Calculated properties

We ran a mean-field microkinetic model on rev-vdW-DF2 (worse than guessing on published processes) on tungsten thermal ALD on the W(110) surface by alternating WCl5 and HCOOH pulses (doses: 10 Pa for 2 s then 100 Pa for 10 s, with 5 s purges) (remark: this model missed its lab check; saturation is unsure, as dense layers rebuild the surface; no growth of W, with solid W17O47 favoured; that may be false, as this functional puts deposition too far uphill) and found that its net W growth per cycle (400 °C) is 0.00 atoms/nm².